DFT results

At the r2SCAN on HSE06 geometries level, Sc on Zr's site next to interstitial H in monoclinic ZrO2 (P21/c) (charge -1, spin 1/2, about C1 symmetry, nucleus: Zr with 7 O at 2.09 to 2.26 Å, 3.35 Å from the atom with the most spin) (remark: hardly checked against measurements for such a metal; this charge is never the stable one; much of the isotropic part may be the PAW potential's error; the isotropic part is numerically unsure by about 3 MHz; the orbital term is left out, and may be large; the isotropic part lacks core polarization; in a test radical the isotropic part was over 25% off the all-electron value) shows a ⁹¹Zr Fermi contact term A_iso of 24.0 MHz.